When Sr4TeSe3 (Pm-3m) is calculated with GGA-PBEsol, the low-frequency dielectric constant is 12.5.
When monoclinic TiZrLi4O6 (C2, no. 5) is calculated with GGA-PBEsol, the low-frequency dielectric constant is 37.7.
We ran PBE+D3(BJ) on monoclinic ordered SiSe0.5S1.5 (Cm, no. 8) and found that its low-frequency dielectric constant is 5.8.
When trigonal AlGa2P2As (P3m1, no. 156) is calculated with GGA-PBEsol, the low-frequency dielectric constant is 12.6.